Simulation summary

We ran r2SCAN on a sheet of ZrPt3SeS7 (remark: doubtful) and found that its ionization energy is 6.48 eV. We ran PBE on a nanosheet of CdSbSe₃ and found that its EA is 4.77 eV. We ran PBE on the (100) surface of ordered Sn₀.₅Ge₁.₅Pb [#119] (9.0 Å film) (remark: doubtful) and found that its electronic density of states near the Fermi level (within about 0.2 eV) is 0.175 states/eV per atom. We ran PBEsol on Hf₂CrCN₂ [#156] and found that its ΔEf is -1.20 eV/atom. We ran AM05 on the (001) surface of B32 TlNa (7.5 Å film) and found that its vacuum work function is 2.50 eV. We ran HSE06 on Hg substituting for Al in 2H-CuAlO2 [P63/mmc] (1 in 8) and found that its computed max. energy gap near EF is 2.296 eV, its computed energy separation between the highest filled and lowest empty states is 0.000 eV, its total magnetization of the cell is 0.999 μ_B and its maximum site-projected spin moment is 0.115 μ_B. We ran PBEsol on Co_Cr in calcite-type CrBO₃ (1 in 8) and found that its total magnetization of the cell is 21 μ_B and its maximum site-projected spin moment is 2.406 μ_B. When the (112̄0) surface of ordered Mg₀.₇₅Zn₀.₂₅O [#156] (8.2 Å film) is calculated with WC (remark: doubtful: it includes the strain energy of another functional's geometry), the specific surface energy is 1.42 J/m².